With GGA-PBEsol, we obtain for a (10-10) slab of Ba2 Mn1 Se6 Ti1 (space group P-3m1, no. 164) (film thickness 18.0 Å) (remark: not the ground state) a surface energy of 0.27 J/m².
With HSE06 hybrid DFT, we obtain for a (110) slab of Ag1 Al1 Ca1 Y1 (space group F-43m, no. 216) (film thickness 5.1 Å) (remark: doubtful: it includes the strain energy of another functional's geometry) a surface energy of 0.81 J/m².